{"compound": "Sr2HfSiO6", "space_group": "Fm-3m, No. 225", "method": "LDA", "remark": "doubtful: it includes the strain energy of another functional's geometry", "energy of formation [eV per atom]": -3.6}
{"compound": "cadmium zinc oxide (CdZn3O4)", "space_group": "Amm2, No. 38", "method": "PBE+D4", "energy of formation [eV per atom]": -1.3}
{"compound": "In2SeS", "space_group": "P21/m", "method": "PBE+D3(BJ)", "energy of formation [eV per atom]": -0.5}
{"compound": "AlNO4", "space_group": "I-4, No. 82", "method": "LDA", "energy of formation [eV per atom]": -1.4}
{"compound": "lead zinc sulfide (PbZnS2)", "space_group": "R-3m, No. 166", "method": "PBEsol+D3(BJ)", "energy of formation [eV per atom]": -0.6}
{"compound": "Co2Ir2GeSi3", "space_group": "Pm, No. 6", "method": "GGA-PBE", "remark": "doubtful: it includes the strain energy of another functional's geometry", "energy of formation [eV per atom]": -0.5}
{"compound": "LiAlC2O6", "space_group": "R-3, No. 148", "method": "MACE-MPA-0 (machine-learned potential)", "energy of formation [eV per atom]": -2.1}
{"compound": "Nb2CN", "space_group": "Pmmm, No. 47", "system": "ordered Pmmm structure", "method": "GGA-PBEsol", "energy of formation [eV per atom]": -0.9}
{"compound": "Y-Au compound YAu3", "space_group": "Pm-3m, No. 221", "method": "GGA-PBEsol", "energy of formation [eV per atom]": -0.5}
{"compound": "titanium niobium aluminum carbide (Ti3Nb3Al2C4)", "space_group": "P3m1, No. 156", "method": "GGA-PBE", "remark": "doubtful: it includes the strain energy of another functional's geometry", "energy of formation [eV per atom]": -0.7}
{"compound": "lead strontium titanium oxide (PbSrTi2O6)", "space_group": "P-6m2, No. 187", "method": "r²SCAN", "energy of formation [eV per atom]": -2.8}
{"compound": "palladium niobium telluride (Pd3Nb2Te8)", "space_group": "Pbam, No. 55", "method": "r²SCAN", "energy of formation [eV per atom]": -0.5}
{"compound": "Ba5Ge3H", "space_group": "I4/mcm, No. 140", "method": "GGA-PBE", "energy of formation [eV per atom]": -0.5}
{"compound": "InAlPSb", "space_group": "R3m, No. 160", "method": "PET-OMat-S (machine-learned potential)", "energy of formation [eV per atom]": -0.2}
{"compound": "BaSrHf2O6", "space_group": "Pmm2", "method": "GGA-PBEsol", "energy of formation [eV per atom]": -3.5}
{"compound": "TaVO5", "space_group": "C2/m", "method": "GGA-PBEsol", "energy of formation [eV per atom]": -2.4}